Relaxed structures from a DFT study of the ligand transfer F* + Zn(CH3)2 → CH3* + ZnF(CH3), which hands CH3 to a top Al atom (originally bonded to 5 F) on α-AlF3(01-12) at its fivefold site

They can include metastable forms and reference structures, such as a clean host or a free molecule. Learned potentials proposed many of the starting structures, and made any amorphous part.

A slab (Al48C2F144H6Zn), relaxed in r2SCAN+rVV10 with the first 56 atoms held:
201
Lattice="13.872 0 0 0.5614 13.8607 0 0 0 27.5" pbc="T T F"
F 6.68 0.451 6
F 13.616 0.451 6.001
F 3.353 3.916 6
F 10.285 3.914 6.001
F 6.958 7.379 6.001
F 13.898 7.383 6
F 3.633 10.847 6
F 10.57 10.849 6
F 1.965 0.369 7.363
F 8.901 0.369 7.363
F 3.991 1.794 7.396
F 10.927 1.794 7.397
F 5.574 3.834 7.363
F 12.509 3.834 7.362
F 0.663 5.26 7.395
F 7.6 5.259 7.396
F 2.246 7.3 7.363
F 9.181 7.299 7.362
F 4.272 8.725 7.396
F 11.207 8.725 7.395
F 5.854 10.765 7.363
F 12.791 10.765 7.363
F 0.944 12.19 7.396
F 7.88 12.19 7.396
Al 0.153 0.141 7.579
Al 7.089 0.141 7.579
Al 3.762 3.606 7.579
Al 10.697 3.606 7.58
Al 0.434 7.072 7.579
Al 7.37 7.071 7.579
Al 4.042 10.536 7.579
Al 10.978 10.537 7.579
Al 3.605 0.18 7.966
Al 10.541 0.18 7.967
Al 0.277 3.646 7.966
Al 7.214 3.645 7.967
Al 3.886 7.111 7.966
Al 10.822 7.111 7.965
Al 0.559 10.576 7.966
Al 7.494 10.576 7.966
F 6.93 1.913 8.076
F 13.866 1.913 8.076
F 2.002 3.298 8.083
F 8.938 3.297 8.086
F 3.603 5.378 8.076
F 10.539 5.378 8.075
F 5.611 6.763 8.085
F 12.546 6.763 8.082
F 7.211 8.843 8.075
F 14.147 8.843 8.077
F 2.283 10.227 8.084
F 9.219 10.228 8.083
F 3.883 12.308 8.076
F 10.819 12.308 8.077
F 5.891 13.693 8.084
F 12.827 13.693 8.084
F 4.144 3.338 9.417
F 0.816 6.8 9.42
F 7.746 6.809 9.424
F 4.419 10.27 9.423
F 11.356 10.266 9.417
F 1.098 13.727 9.419
F 8.026 13.735 9.423
F 11.056 3.365 9.471
F 3.291 0.606 9.615
F 10.227 0.597 9.615
F 6.924 4.074 9.619
F 13.843 4.074 9.612
F 3.568 7.539 9.613
F 10.506 7.515 9.617
F 7.175 11.001 9.614
F 14.115 11 9.615
F 5.457 0.601 10.88
F 12.398 0.584 10.874
F 0.69 2.008 10.867
F 7.605 2.018 10.883
F 2.138 4.066 10.863
F 4.275 5.486 10.877
F 5.732 7.537 10.872
F 12.675 7.522 10.864
F 0.944 8.942 10.883
F 7.878 8.952 10.882
F 2.407 10.991 10.874
F 9.34 10.999 10.875
F 4.554 12.413 10.879
F 11.493 12.402 10.867
F 9.077 4.067 10.967
F 11.215 5.475 10.956
Al 0.275 0.274 11.13
Al 7.212 0.28 11.139
Al 3.885 3.744 11.131
Al 0.55 7.2 11.133
Al 7.486 7.211 11.141
Al 4.159 10.674 11.138
Al 11.093 10.671 11.132
Al 10.831 3.731 11.247
Al 3.744 0.282 11.347
Al 10.68 0.268 11.349
Al 0.428 3.738 11.338
Al 4.022 7.215 11.345
Al 0.693 10.672 11.346
Al 7.628 10.68 11.35
Al 7.355 3.75 11.359
Al 10.957 7.21 11.352
F 3.492 2.045 11.614
F 10.434 2.012 11.628
F 5.593 3.424 11.596
F 12.573 3.387 11.614
F 7.089 5.518 11.612
F 14.051 5.5 11.62
F 2.269 6.888 11.61
F 9.2 6.899 11.62
F 3.77 8.977 11.616
F 10.703 8.979 11.591
F 5.873 10.356 11.614
F 12.812 10.35 11.61
F 7.375 12.442 11.613
F 14.325 12.436 11.618
F 2.553 13.813 11.613
F 9.485 13.804 11.61
F 6.906 0.742 12.877
F 13.839 0.753 12.865
F 3.578 4.213 12.871
F 7.162 7.684 12.875
F 14.11 7.654 12.874
F 3.845 11.145 12.875
F 10.783 11.127 12.872
F 10.616 4.11 12.994
F 4.134 0.005 13.068
F 0.874 3.47 13.056
F 7.676 3.475 13.076
F 4.412 6.943 13.067
F 11.37 7.022 13.061
F 1.088 10.389 13.065
F 8.01 10.407 13.07
F 11.625 13.8 13.06
F 11.236 2.065 14.337
F 2.122 0.64 14.408
F 4.273 2.148 14.391
F 12.754 4.128 14.387
F 7.862 5.633 14.428
F 2.391 7.585 14.392
F 9.314 7.636 14.41
F 4.54 9.084 14.411
F 5.996 11.044 14.424
F 12.945 11.042 14.39
F 1.245 12.53 14.38
F 8.146 12.542 14.404
Al 0.384 0.4 14.499
Al 7.307 0.421 14.527
F 9.052 0.623 14.46
Al 3.992 3.886 14.516
F 5.721 4.119 14.461
F 0.972 5.614 14.502
Al 0.65 7.356 14.521
Al 7.58 7.364 14.522
F 11.493 9.092 14.466
Al 4.255 10.82 14.522
Al 11.198 10.821 14.521
Al 10.981 3.816 14.791
Al 3.888 0.403 14.9
Al 10.835 0.393 14.887
Al 0.582 3.85 14.863
Al 7.497 3.866 14.913
Al 4.153 7.336 14.898
Al 11.077 7.335 14.889
Al 0.83 10.796 14.893
Al 7.764 10.802 14.911
F 9.233 3.505 15.02
F 10.724 5.594 14.991
F 5.676 0.079 15.095
F 12.649 0.06 15.094
F 0.258 2.05 15.134
F 7.147 2.055 15.141
F 2.369 3.544 15.104
F 3.833 5.535 15.118
F 5.948 7.038 15.101
F 12.905 7.016 15.108
F 0.52 8.999 15.131
F 7.434 9.009 15.139
F 2.63 10.488 15.1
F 9.564 10.497 15.091
F 4.122 12.466 15.133
F 11.08 12.453 15.145
F 3.589 0.845 16.478
F 10.605 0.786 16.496
F 0.363 4.181 16.536
F 7.231 4.278 16.507
F 3.834 7.743 16.48
F 10.821 7.692 16.5
F 0.53 11.228 16.472
F 7.484 11.23 16.494
H 12.115 2.734 16.609
C 11.464 3.597 16.788
H 11.873 4.612 16.842
H 10.579 3.389 17.378
Zn 12.943 3.604 18.254
H 1.018 3.966 19.763
C 13.926 3.473 19.881
H 0.223 2.425 20.132
H 13.383 3.942 20.701

A slab (Al48C2F144H6Zn), relaxed in r2SCAN+rVV10 with the first 56 atoms held:
201
Lattice="13.872 0 0 0.5614 13.8607 0 0 0 27.5" pbc="T T F"
F 6.68 0.451 6
F 13.616 0.451 6.001
F 3.353 3.916 6
F 10.285 3.914 6.001
F 6.958 7.379 6.001
F 13.898 7.383 6
F 3.633 10.847 6
F 10.57 10.849 6
F 1.965 0.369 7.363
F 8.901 0.369 7.363
F 3.991 1.794 7.396
F 10.927 1.794 7.397
F 5.574 3.834 7.363
F 12.509 3.834 7.362
F 0.663 5.26 7.395
F 7.6 5.259 7.396
F 2.246 7.3 7.363
F 9.181 7.299 7.362
F 4.272 8.725 7.396
F 11.207 8.725 7.395
F 5.854 10.765 7.363
F 12.791 10.765 7.363
F 0.944 12.19 7.396
F 7.88 12.19 7.396
Al 0.153 0.141 7.579
Al 7.089 0.141 7.579
Al 3.762 3.606 7.579
Al 10.697 3.606 7.58
Al 0.434 7.072 7.579
Al 7.37 7.071 7.579
Al 4.042 10.536 7.579
Al 10.978 10.537 7.579
Al 3.605 0.18 7.966
Al 10.541 0.18 7.967
Al 0.277 3.646 7.966
Al 7.214 3.645 7.967
Al 3.886 7.111 7.966
Al 10.822 7.111 7.965
Al 0.559 10.576 7.966
Al 7.494 10.576 7.966
F 6.93 1.913 8.076
F 13.866 1.913 8.076
F 2.002 3.298 8.083
F 8.938 3.297 8.086
F 3.603 5.378 8.076
F 10.539 5.378 8.075
F 5.611 6.763 8.085
F 12.546 6.763 8.082
F 7.211 8.843 8.075
F 14.147 8.843 8.077
F 2.283 10.227 8.084
F 9.219 10.228 8.083
F 3.883 12.308 8.076
F 10.819 12.308 8.077
F 5.891 13.693 8.084
F 12.827 13.693 8.084
F 4.135 3.339 9.421
F 11.065 3.347 9.44
F 0.818 6.801 9.415
F 4.419 10.271 9.423
F 11.357 10.27 9.419
F 1.093 13.736 9.425
F 8.029 13.73 9.418
F 7.731 6.822 9.456
F 3.289 0.605 9.614
F 10.23 0.599 9.617
F 6.912 4.072 9.614
F 13.848 4.067 9.617
F 3.59 7.54 9.617
F 10.503 7.532 9.609
F 7.18 10.984 9.618
F 14.114 11.003 9.614
F 12.678 7.531 10.848
F 5.455 0.598 10.874
F 12.395 0.594 10.883
F 0.682 2.013 10.889
F 7.605 2.011 10.872
F 2.132 4.068 10.894
F 9.072 4.058 10.932
F 4.277 5.482 10.88
F 11.222 5.474 10.903
F 5.745 7.535 10.942
F 0.948 8.949 10.874
F 7.881 8.939 10.935
F 2.406 10.997 10.874
F 9.342 10.994 10.874
F 4.553 12.413 10.878
F 11.494 12.408 10.88
Al 0.274 0.277 11.143
Al 7.209 0.273 11.132
Al 3.882 3.742 11.137
Al 0.553 7.206 11.127
Al 4.157 10.674 11.14
Al 11.094 10.671 11.134
Al 10.828 3.733 11.178
Al 7.496 7.2 11.21
Al 3.741 0.28 11.347
Al 7.348 3.74 11.344
Al 10.965 7.211 11.33
Al 0.694 10.676 11.347
Al 10.68 0.274 11.353
Al 0.42 3.743 11.357
Al 4.024 7.213 11.353
Al 7.628 10.672 11.355
F 3.489 2.043 11.613
F 10.431 2.027 11.621
F 5.593 3.409 11.593
F 12.553 3.397 11.603
F 7.096 5.492 11.626
F 14.036 5.509 11.612
F 2.267 6.885 11.597
F 9.226 6.87 11.615
F 3.763 8.978 11.615
F 10.709 8.977 11.598
F 5.871 10.358 11.617
F 12.812 10.351 11.611
F 7.377 12.438 11.604
F 14.318 12.439 11.618
F 2.551 13.813 11.614
F 9.486 13.808 11.609
F 6.902 0.732 12.867
F 13.838 0.742 12.883
F 10.595 4.147 12.924
F 3.602 4.205 12.881
F 14.122 7.673 12.861
F 3.842 11.145 12.875
F 10.784 11.134 12.874
F 11.393 6.995 13.037
F 7.25 7.599 12.972
F 4.128 0.002 13.066
F 7.663 3.448 13.067
F 0.797 3.479 13.084
F 4.38 6.936 13.07
F 1.084 10.404 13.068
F 8.021 10.422 13.07
F 11.629 13.849 13.074
F 2.119 0.643 14.424
F 9.055 0.633 14.425
F 4.283 2.14 14.386
F 11.249 2.115 14.42
F 0.97 5.608 14.419
F 2.394 7.593 14.41
F 9.365 7.618 14.415
F 4.538 9.087 14.417
F 11.51 9.094 14.444
F 5.994 11.061 14.418
F 12.941 11.055 14.401
F 1.227 12.541 14.418
F 8.174 12.53 14.396
Al 0.376 0.417 14.531
Al 7.311 0.394 14.511
Al 3.976 3.875 14.534
F 5.72 4.106 14.549
F 12.683 4.117 14.505
F 7.877 5.566 14.462
Al 0.663 7.344 14.507
Al 4.254 10.82 14.523
Al 11.198 10.828 14.522
Al 10.945 3.851 14.637
Al 7.627 7.317 14.702
Al 11.124 7.346 14.848
Al 3.887 0.398 14.9
Al 10.825 0.396 14.912
Al 7.491 3.813 14.891
Al 0.571 3.864 14.935
Al 4.148 7.333 14.899
Al 0.828 10.794 14.905
Al 7.761 10.797 14.899
F 9.259 3.477 14.963
F 10.725 5.575 14.967
F 5.682 0.055 15.078
F 12.625 0.074 15.11
F 7.149 2.026 15.12
F 2.362 3.519 15.097
F 3.812 5.526 15.12
F 5.917 7.004 15.053
F 12.913 6.991 15.057
F 0.508 8.99 15.117
F 7.413 9.03 15.1
F 2.626 10.488 15.099
F 9.574 10.478 15.096
F 4.114 12.465 15.135
F 11.066 12.46 15.145
F 0.246 2.06 15.151
F 3.621 0.839 16.482
F 10.529 0.815 16.498
F 7.367 4.114 16.541
F 0.358 4.296 16.529
F 10.931 7.646 16.487
F 3.866 7.733 16.49
F 0.525 11.2 16.489
F 7.498 11.228 16.485
H 8.616 7.719 16.638
H 10.904 3.255 16.655
H 7.234 6.473 16.745
C 8.181 6.848 17.145
C 10.943 4.128 17.346
H 11.924 4.603 17.266
Zn 9.491 5.423 17.29
H 7.879 7.282 18.103
H 10.951 3.569 18.287

A slab (Al48C2F144H6Zn), relaxed in r2SCAN+rVV10 with the first 56 atoms held:
201
Lattice="13.872 0 0 0.5614 13.8607 0 0 0 27.5" pbc="T T F"
F 6.68 0.451 6
F 13.616 0.451 6.001
F 3.353 3.916 6
F 10.285 3.914 6.001
F 6.958 7.379 6.001
F 13.898 7.383 6
F 3.633 10.847 6
F 10.57 10.849 6
F 1.965 0.369 7.363
F 8.901 0.369 7.363
F 3.991 1.794 7.396
F 10.927 1.794 7.397
F 5.574 3.834 7.363
F 12.509 3.834 7.362
F 0.663 5.26 7.395
F 7.6 5.259 7.396
F 2.246 7.3 7.363
F 9.181 7.299 7.362
F 4.272 8.725 7.396
F 11.207 8.725 7.395
F 5.854 10.765 7.363
F 12.791 10.765 7.363
F 0.944 12.19 7.396
F 7.88 12.19 7.396
Al 0.153 0.141 7.579
Al 7.089 0.141 7.579
Al 3.762 3.606 7.579
Al 10.697 3.606 7.58
Al 0.434 7.072 7.579
Al 7.37 7.071 7.579
Al 4.042 10.536 7.579
Al 10.978 10.537 7.579
Al 3.605 0.18 7.966
Al 10.541 0.18 7.967
Al 0.277 3.646 7.966
Al 7.214 3.645 7.967
Al 3.886 7.111 7.966
Al 10.822 7.111 7.965
Al 0.559 10.576 7.966
Al 7.494 10.576 7.966
F 6.93 1.913 8.076
F 13.866 1.913 8.076
F 2.002 3.298 8.083
F 8.938 3.297 8.086
F 3.603 5.378 8.076
F 10.539 5.378 8.075
F 5.611 6.763 8.085
F 12.546 6.763 8.082
F 7.211 8.843 8.075
F 14.147 8.843 8.077
F 2.283 10.227 8.084
F 9.219 10.228 8.083
F 3.883 12.308 8.076
F 10.819 12.308 8.077
F 5.891 13.693 8.084
F 12.827 13.693 8.084
F 4.144 3.338 9.417
F 0.816 6.8 9.42
F 7.747 6.809 9.425
F 4.42 10.27 9.423
F 11.356 10.267 9.417
F 1.098 13.727 9.419
F 8.026 13.735 9.423
F 11.056 3.365 9.47
F 3.291 0.605 9.615
F 10.227 0.596 9.615
F 6.923 4.074 9.619
F 13.842 4.075 9.612
F 3.569 7.539 9.614
F 10.507 7.515 9.617
F 7.176 11.001 9.614
F 14.115 11 9.615
F 5.456 0.6 10.879
F 12.397 0.584 10.874
F 0.689 2.009 10.867
F 7.605 2.018 10.882
F 2.137 4.066 10.861
F 4.275 5.486 10.878
F 5.733 7.536 10.873
F 12.675 7.523 10.864
F 0.945 8.942 10.883
F 7.878 8.952 10.882
F 2.407 10.991 10.875
F 9.34 10.999 10.875
F 4.554 12.413 10.881
F 11.493 12.402 10.869
F 9.077 4.068 10.964
F 11.215 5.475 10.957
Al 0.275 0.275 11.13
Al 7.211 0.28 11.139
Al 3.884 3.744 11.131
Al 0.55 7.2 11.133
Al 7.486 7.211 11.141
Al 4.159 10.674 11.138
Al 11.093 10.671 11.132
Al 10.83 3.731 11.246
Al 3.744 0.283 11.347
Al 10.68 0.268 11.349
Al 0.427 3.738 11.337
Al 4.023 7.214 11.346
Al 0.693 10.672 11.347
Al 7.628 10.68 11.349
Al 7.355 3.75 11.357
Al 10.958 7.21 11.352
F 3.492 2.045 11.613
F 10.433 2.012 11.627
F 5.593 3.424 11.597
F 12.572 3.388 11.613
F 7.09 5.518 11.613
F 14.051 5.501 11.62
F 2.27 6.888 11.61
F 9.2 6.899 11.621
F 3.771 8.977 11.616
F 10.703 8.98 11.591
F 5.873 10.356 11.614
F 12.813 10.35 11.61
F 7.375 12.442 11.613
F 14.324 12.436 11.618
F 2.552 13.814 11.613
F 9.484 13.804 11.61
F 6.904 0.743 12.876
F 13.84 0.754 12.866
F 3.575 4.212 12.87
F 7.163 7.684 12.876
F 14.112 7.657 12.874
F 3.845 11.142 12.876
F 10.784 11.125 12.873
F 10.613 4.108 12.993
F 4.132 0.006 13.068
F 0.873 3.469 13.054
F 7.679 3.475 13.074
F 4.411 6.945 13.068
F 11.37 7.026 13.062
F 1.089 10.391 13.065
F 8.011 10.406 13.07
F 11.625 13.801 13.061
F 11.235 2.066 14.338
F 2.121 0.641 14.414
F 4.272 2.147 14.394
F 5.72 4.119 14.448
F 12.753 4.13 14.384
F 7.862 5.634 14.427
F 2.392 7.585 14.396
F 9.315 7.638 14.417
F 4.538 9.083 14.423
F 5.995 11.043 14.419
F 12.944 11.043 14.391
F 1.241 12.532 14.383
F 8.146 12.543 14.401
Al 0.382 0.403 14.501
Al 7.307 0.421 14.526
F 9.051 0.624 14.458
Al 3.991 3.885 14.514
F 0.973 5.615 14.494
Al 0.651 7.357 14.52
Al 7.58 7.364 14.523
F 11.492 9.092 14.475
Al 4.255 10.82 14.524
Al 11.197 10.822 14.523
Al 10.979 3.816 14.79
Al 3.888 0.403 14.903
Al 10.833 0.394 14.888
Al 0.581 3.852 14.859
Al 7.495 3.866 14.91
Al 4.153 7.334 14.904
Al 11.078 7.333 14.891
Al 0.829 10.798 14.895
Al 7.763 10.804 14.908
F 9.23 3.506 15.023
F 10.72 5.594 14.984
F 5.676 0.079 15.095
F 12.647 0.063 15.097
F 0.256 2.054 15.133
F 7.145 2.055 15.137
F 2.367 3.544 15.102
F 3.834 5.532 15.118
F 5.948 7.037 15.104
F 12.906 7.014 15.106
F 0.52 8.999 15.131
F 7.433 9.01 15.139
F 2.629 10.49 15.102
F 9.563 10.499 15.093
F 4.123 12.466 15.135
F 11.079 12.455 15.145
F 3.594 0.842 16.482
F 10.601 0.788 16.496
F 0.363 4.189 16.532
F 7.216 4.277 16.502
F 3.834 7.733 16.489
F 10.83 7.678 16.506
F 0.529 11.227 16.474
F 7.475 11.234 16.49
H 12.124 2.747 16.623
C 11.463 3.606 16.786
H 11.865 4.625 16.836
H 10.584 3.398 17.385
Zn 12.946 3.66 18.252
H 1.034 4.02 19.742
C 13.916 3.591 19.891
H 0.153 2.557 20.22
H 13.398 4.149 20.67

A slab (Al48CF143H3), relaxed in r2SCAN+rVV10 with the first 56 atoms held:
195
Lattice="13.872 0 0 0.5614 13.8607 0 0 0 27.5" pbc="T T F"
F 6.68 0.451 6
F 13.616 0.451 6.001
F 3.353 3.916 6
F 10.285 3.914 6.001
F 6.958 7.379 6.001
F 13.898 7.383 6
F 3.633 10.847 6
F 10.57 10.849 6
F 1.965 0.369 7.363
F 8.901 0.369 7.363
F 3.991 1.794 7.396
F 10.927 1.794 7.397
F 5.574 3.834 7.363
F 12.509 3.834 7.362
F 0.663 5.26 7.395
F 7.6 5.259 7.396
F 2.246 7.3 7.363
F 9.181 7.299 7.362
F 4.272 8.725 7.396
F 11.207 8.725 7.395
F 5.854 10.765 7.363
F 12.791 10.765 7.363
F 0.944 12.19 7.396
F 7.88 12.19 7.396
Al 0.153 0.141 7.579
Al 7.089 0.141 7.579
Al 3.762 3.606 7.579
Al 10.697 3.606 7.58
Al 0.434 7.072 7.579
Al 7.37 7.071 7.579
Al 4.042 10.536 7.579
Al 10.978 10.537 7.579
Al 3.605 0.18 7.966
Al 10.541 0.18 7.967
Al 0.277 3.646 7.966
Al 7.214 3.645 7.967
Al 3.886 7.111 7.966
Al 10.822 7.111 7.965
Al 0.559 10.576 7.966
Al 7.494 10.576 7.966
F 6.93 1.913 8.076
F 13.866 1.913 8.076
F 2.002 3.298 8.083
F 8.938 3.297 8.086
F 3.603 5.378 8.076
F 10.539 5.378 8.075
F 5.611 6.763 8.085
F 12.546 6.763 8.082
F 7.211 8.843 8.075
F 14.147 8.843 8.077
F 2.283 10.227 8.084
F 9.219 10.228 8.083
F 3.883 12.308 8.076
F 10.819 12.308 8.077
F 5.891 13.693 8.084
F 12.827 13.693 8.084
F 4.158 3.337 9.414
F 0.815 6.804 9.43
F 7.744 6.811 9.426
F 4.414 10.274 9.426
F 11.356 10.269 9.417
F 1.095 13.718 9.418
F 8.021 13.737 9.424
F 11.056 3.372 9.482
F 3.286 0.606 9.615
F 10.229 0.597 9.615
F 6.926 4.069 9.623
F 13.811 4.113 9.584
F 3.568 7.535 9.615
F 10.519 7.509 9.621
F 7.173 10.998 9.614
F 14.12 10.989 9.621
F 0.69 2.007 10.809
F 2.147 4.073 10.795
F 5.447 0.603 10.882
F 12.4 0.588 10.873
F 7.6 2.018 10.889
F 4.279 5.485 10.889
F 5.73 7.535 10.873
F 12.685 7.517 10.887
F 0.939 8.935 10.929
F 7.874 8.953 10.888
F 2.401 10.989 10.883
F 9.335 11 10.874
F 4.543 12.419 10.892
F 11.491 12.404 10.862
F 9.08 4.071 10.973
F 11.225 5.475 10.969
Al 0.269 0.276 11.128
Al 7.207 0.281 11.143
Al 3.891 3.747 11.125
Al 7.486 7.21 11.145
Al 4.155 10.676 11.142
Al 11.088 10.675 11.133
Al 0.43 3.734 11.246
Al 0.553 7.193 11.15
Al 10.832 3.734 11.28
Al 4.025 7.217 11.349
Al 3.738 0.289 11.352
Al 10.678 0.269 11.353
Al 7.363 3.75 11.369
Al 10.958 7.208 11.363
Al 0.687 10.676 11.359
Al 7.625 10.681 11.353
F 10.436 2.011 11.628
F 3.482 2.057 11.609
F 5.591 3.427 11.609
F 12.597 3.378 11.601
F 7.087 5.517 11.614
F 14.074 5.477 11.623
F 2.274 6.88 11.613
F 9.198 6.899 11.619
F 3.768 8.976 11.618
F 10.702 8.981 11.585
F 5.868 10.358 11.614
F 12.809 10.357 11.614
F 7.368 12.443 11.61
F 14.322 12.444 11.627
F 2.543 13.829 11.617
F 9.48 13.804 11.609
F 6.877 0.739 12.876
F 13.85 0.799 12.873
F 0.994 3.434 12.932
F 3.542 4.207 12.88
F 14.124 7.571 12.922
F 7.143 7.681 12.875
F 3.84 11.142 12.879
F 10.779 11.134 12.869
F 10.632 4.107 13.016
F 4.098 0.037 13.084
F 7.701 3.473 13.082
F 4.396 6.939 13.077
F 11.376 7.034 13.065
F 1.077 10.398 13.078
F 8.003 10.415 13.076
F 11.651 13.8 13.053
F 12.837 4.177 14.208
F 11.235 2.072 14.313
F 9.039 0.631 14.367
F 4.208 2.164 14.447
F 5.716 4.104 14.401
F 7.855 5.637 14.428
F 2.361 7.506 14.411
F 9.299 7.645 14.367
F 4.503 9.077 14.418
F 11.479 9.107 14.437
F 5.982 11.032 14.426
F 12.941 11.045 14.414
F 8.123 12.548 14.426
F 1.212 12.558 14.366
Al 0.354 0.426 14.52
Al 7.303 0.43 14.526
F 2.086 0.671 14.46
Al 3.996 3.897 14.523
Al 7.574 7.364 14.523
Al 4.246 10.82 14.527
Al 11.186 10.834 14.524
Al 0.596 3.81 14.592
Al 0.622 7.366 14.593
F 0.91 5.571 14.804
Al 3.871 0.399 14.932
Al 10.805 0.43 14.881
Al 11.03 3.822 14.89
Al 7.517 3.869 14.922
Al 4.148 7.333 14.911
Al 11.045 7.352 14.898
Al 0.822 10.824 14.906
Al 7.756 10.802 14.923
F 10.736 5.62 14.992
F 5.659 0.106 15.095
F 12.641 0.122 15.14
F 7.156 2.059 15.144
F 0.255 2.152 15.13
F 9.248 3.534 15.081
F 2.298 3.596 15.129
F 3.837 5.522 15.144
F 5.936 7.042 15.104
F 12.875 7.063 15.148
F 7.426 9.007 15.139
F 2.619 10.508 15.101
F 9.554 10.513 15.098
F 4.112 12.47 15.129
F 11.078 12.472 15.117
F 0.539 9.016 15.16
F 3.564 0.817 16.512
F 10.469 0.777 16.47
F 7.132 4.295 16.485
F 3.807 7.736 16.488
F 10.745 7.783 16.479
F 7.45 11.216 16.503
F 0.553 11.276 16.482
C 11.767 3.65 16.701
H 12.593 4.358 16.886
H 12.118 2.652 16.97
H 11.019 3.911 17.457

A slab (Al48C2F144H6Zn), relaxed in r2SCAN+rVV10 with the first 56 atoms held:
201
Lattice="13.872 0 0 0.5614 13.8607 0 0 0 27.5" pbc="T T F"
F 6.68 0.451 6
F 13.616 0.451 6.001
F 3.353 3.916 6
F 10.285 3.914 6.001
F 6.958 7.379 6.001
F 13.898 7.383 6
F 3.633 10.847 6
F 10.57 10.849 6
F 1.965 0.369 7.363
F 8.901 0.369 7.363
F 3.991 1.794 7.396
F 10.927 1.794 7.397
F 5.574 3.834 7.363
F 12.509 3.834 7.362
F 0.663 5.26 7.395
F 7.6 5.259 7.396
F 2.246 7.3 7.363
F 9.181 7.299 7.362
F 4.272 8.725 7.396
F 11.207 8.725 7.395
F 5.854 10.765 7.363
F 12.791 10.765 7.363
F 0.944 12.19 7.396
F 7.88 12.19 7.396
Al 0.153 0.141 7.579
Al 7.089 0.141 7.579
Al 3.762 3.606 7.579
Al 10.697 3.606 7.58
Al 0.434 7.072 7.579
Al 7.37 7.071 7.579
Al 4.042 10.536 7.579
Al 10.978 10.537 7.579
Al 3.605 0.18 7.966
Al 10.541 0.18 7.967
Al 0.277 3.646 7.966
Al 7.214 3.645 7.967
Al 3.886 7.111 7.966
Al 10.822 7.111 7.965
Al 0.559 10.576 7.966
Al 7.494 10.576 7.966
F 6.93 1.913 8.076
F 13.866 1.913 8.076
F 2.002 3.298 8.083
F 8.938 3.297 8.086
F 3.603 5.378 8.076
F 10.539 5.378 8.075
F 5.611 6.763 8.085
F 12.546 6.763 8.082
F 7.211 8.843 8.075
F 14.147 8.843 8.077
F 2.283 10.227 8.084
F 9.219 10.228 8.083
F 3.883 12.308 8.076
F 10.819 12.308 8.077
F 5.891 13.693 8.084
F 12.827 13.693 8.084
F 0.813 6.807 9.43
F 7.746 6.809 9.425
F 4.414 10.272 9.422
F 11.355 10.269 9.417
F 1.092 13.718 9.418
F 8.028 13.728 9.415
F 4.143 3.359 9.451
F 11.061 3.372 9.482
F 3.282 0.603 9.612
F 10.232 0.599 9.616
F 6.925 4.08 9.616
F 13.82 4.117 9.585
F 3.567 7.52 9.617
F 10.514 7.511 9.619
F 7.17 10.997 9.613
F 14.114 10.993 9.618
F 0.686 2.009 10.806
F 2.153 4.079 10.848
F 5.449 0.592 10.871
F 12.4 0.594 10.883
F 7.614 2.015 10.864
F 5.731 7.534 10.866
F 12.679 7.523 10.879
F 0.933 8.942 10.922
F 7.869 8.949 10.891
F 2.396 10.998 10.879
F 9.332 10.999 10.869
F 4.544 12.414 10.874
F 11.49 12.408 10.864
F 9.087 4.075 10.954
F 4.279 5.483 10.953
F 11.223 5.478 10.974
Al 0.272 0.279 11.128
Al 7.209 0.28 11.123
Al 0.549 7.199 11.148
Al 7.481 7.206 11.142
Al 4.151 10.679 11.135
Al 11.086 10.677 11.131
Al 0.433 3.741 11.247
Al 3.895 3.741 11.211
Al 3.737 0.281 11.344
Al 7.367 3.747 11.344
Al 10.834 3.737 11.279
Al 7.621 10.678 11.348
Al 10.679 0.273 11.354
Al 4.021 7.22 11.353
Al 10.955 7.212 11.359
Al 0.683 10.681 11.355
F 3.483 2.032 11.616
F 10.434 2.014 11.632
F 5.619 3.404 11.61
F 12.594 3.385 11.603
F 7.096 5.511 11.618
F 14.063 5.486 11.623
F 2.265 6.894 11.619
F 9.196 6.901 11.619
F 3.759 8.986 11.601
F 10.698 8.984 11.586
F 5.865 10.36 11.613
F 12.804 10.36 11.615
F 7.373 12.441 11.608
F 14.314 12.448 11.625
F 2.541 13.819 11.612
F 9.481 13.804 11.606
F 6.882 0.752 12.848
F 13.87 0.801 12.878
F 0.957 3.43 12.93
F 14.1 7.592 12.914
F 7.142 7.66 12.881
F 10.769 11.14 12.866
F 3.837 11.151 12.875
F 3.597 4.133 12.978
F 10.627 4.105 13.024
F 7.764 3.479 13.054
F 4.411 7.011 13.069
F 11.368 7.037 13.065
F 1.073 10.402 13.075
F 8.001 10.397 13.069
F 4.641 13.838 13.073
F 11.649 13.808 13.059
F 4.229 2.105 14.337
F 11.226 2.08 14.332
F 5.779 4.141 14.318
F 12.823 4.192 14.274
F 9.042 0.65 14.365
F 2.343 7.58 14.391
F 9.286 7.654 14.355
F 4.513 9.107 14.44
F 11.478 9.113 14.437
F 5.988 11.058 14.412
F 12.933 11.06 14.404
F 8.17 12.534 14.364
F 1.203 12.568 14.352
Al 0.352 0.435 14.53
Al 7.319 0.402 14.479
Al 7.56 7.388 14.534
Al 4.246 10.842 14.525
Al 11.182 10.839 14.517
F 2.089 0.662 14.57
Al 0.603 3.824 14.586
F 7.856 5.649 14.565
Al 0.613 7.386 14.581
Al 4.051 3.857 14.734
Al 7.501 3.866 14.842
F 0.907 5.601 14.769
Al 3.903 0.41 14.905
Al 10.809 0.431 14.887
Al 11.016 3.83 14.902
Al 4.125 7.351 14.896
Al 11.038 7.359 14.891
Al 0.816 10.836 14.897
Al 7.76 10.814 14.903
F 3.797 5.592 15.035
F 10.713 5.627 14.991
F 5.697 0.054 15.055
F 12.634 0.12 15.149
F 7.126 2.043 15.096
F 0.221 2.155 15.118
F 9.214 3.541 15.097
F 2.248 3.585 15.132
F 5.93 7.068 15.119
F 12.864 7.074 15.149
F 2.614 10.53 15.096
F 9.554 10.508 15.096
F 11.067 12.476 15.12
F 0.51 9.036 15.161
F 7.424 9.028 15.153
F 4.122 12.482 15.157
F 4.436 3.577 16.427
F 3.767 0.846 16.519
F 10.448 0.772 16.476
F 7.068 4.087 16.5
F 3.792 7.749 16.482
F 10.718 7.783 16.473
F 0.543 11.297 16.472
F 7.467 11.275 16.476
C 11.675 3.654 16.741
H 12.149 2.697 16.972
H 12.386 4.454 16.996
Zn 5.796 2.652 17.397
H 10.865 3.757 17.469
H 7.654 1.277 18.312
H 6.105 0.389 18.385
C 6.589 1.354 18.539
H 6.478 1.64 19.584
